| Crystal | Symmetry | Functional | Remark | E_form [eV per atom] | lab value |
|---|---|---|---|---|---|
| tetragonal GdNiPb₂ | P4/nmm | r²SCAN | doubtful: it includes the strain energy of another functional's geometry | -0.33 | - |
| tetragonal NbRu₄Al₃ | P4/mmm | HSE06 | - | -0.89 | - |
| tetragonal BaAgAl₃ | I4mm | r²SCAN | - | -0.27 | - |
| rhombohedral CaTiCl₆ | R3̄m | PBEsol | - | -1.89 | - |
| rhombohedral MnCr₂SnSe₆ | R3 | r²SCAN | - | -0.67 | - |
| BaCa3O4 | Cmmm | MS-PBEl | - | -2.71 | - |
| tetragonal Ag₂Ni₅ | I4/mmm | r²SCAN+rVV10 | - | 0.15 | - |
| monoclinic ordered Hg₀.₆Zn₀.₄Te | Cm | LDA | doubtful: it includes the strain energy of another functional's geometry | -0.23 | - |
| tetragonal Hf₄Pt₄TlInSb₂ | I4̄ | OFR2 | - | -0.91 | - |
| trigonal GeIrF₆ | P3 | PBEsol | - | -1.72 | - |
| Ca5O4Se | C2/m | PBEsol | - | -2.73 | - |
| trigonal LiGaSTe | P3m1 | r²SCAN+rVV10 | doubtful: it includes the strain energy of another functional's geometry | -0.46 | - |
| tetragonal NbRhPtPd | P4mm | PET-OMat-S (machine-learned potential) | - | -0.34 | - |
| trigonal W₂MoSe₄Te₂ | P3m1 | HSE06+D3(BJ) | doubtful: it includes the strain energy of another functional's geometry | -0.47 | - |
| tetragonal FeMn₄In₅ | P4/mmm | SevenNet-l3i5 (machine-learned potential) | doubtful: it relaxed to a cell whose proportions differ from the given one's by over 8% | 0.23 | - |
| rhombohedral CrMn₃Te₈ | R3̄m | BEEF-vdW | doubtful: it includes the strain energy of another functional's geometry | -0.21 | - |
| tetragonal MgAg₂HfSe₄ | I4̄ | PET-OMat-S (machine-learned potential) | - | -0.77 | - |
| trigonal ScInSe₂O₈ | P3̄m1 | r²SCAN | - | -1.41 | - |
| orthorhombic Fe₅CoMn₆ | Immm | r²SCAN | - | 0.14 | - |
| tetragonal SrCrFeP₂ | I4̄m2 | MS-PBEl | - | -0.67 | - |
| tetragonal Bi₂GeTe₄ | I4̄m2 | rSCAN | doubtful: it includes the strain energy of another functional's geometry | -0.06 | Bi2GeTe4 (R-3m): formation enthalpy = -114 kJ/mol |
| orthorhombic Al₂GaP₂As | Imm2 | PET-OMat-S (machine-learned potential) | - | -0.51 | - |
| orthorhombic WRuCoSi₃ | Pmm2 | vdW-DF-cx | doubtful: it includes the strain energy of another functional's geometry | -0.26 | - |
| tetragonal Sc₂Ni₈ZnAu | P4̄m2 | PBEsol | - | -0.43 | - |